Crystal & System & Method & Remark & Cross section at the 1st of 3 maxima in the O K-edge NEXAFS spectrum [Mb] & Cross section at the 2nd of 3 maxima in the O K-edge NEXAFS [Mb] & σ_peak (O K-edge XAS, peak 3 of 3) [Mb] \\
\hline
amorphous phase of InGaZnO4 (270 K/ps quench) & O atom (neighbours Zn at 1.84 Å (which has 3 O), Zn at 1.94 Å (5 O), In at 2.03 Å (6 O)), defect-free quenched configuration #3, spectral broadening 1 eV, measured ZnO peak used as the energy calibration standard & r2SCAN with a full core hole & not checked against measurements; a learned potential made the glass & 0.88 & 0.73 & 0.80 \\